| crystal | case | functional | remark | result |
|---|---|---|---|---|
| amorphous SiO2 with 4.1 OH per nm² | (cyclopentadienyl)indium adsorbed on a full inhibitor layer of (dimethylamino)trimethylsilane (bound by SiMe3(NMe2) + H* → SiC3H9* + C2H7N; 2.8 per nm²), less one molecule per cell,, 1.45 nm² cell | r2SCAN+rVV10 | one patch of a glass that a learned potential made; the slab has a lower form | minimum interatomic distance between In of the adsorbed molecule and O of the substrate surface 3.32 Å; vertical distance of the precursor's In above the undisturbed layer's highest heavy atom 0.5 Å; adsorbate net charge from Bader analysis 0.03 e |
| interstitial H in non-crystalline InGaZnO4 | 168-atom sample no. 5 | HSE06 | a learned potential made the glass; the activation energy is too high, to judge by measurements | Em (long-range, from the deepest site), q = +1 1.32 eV |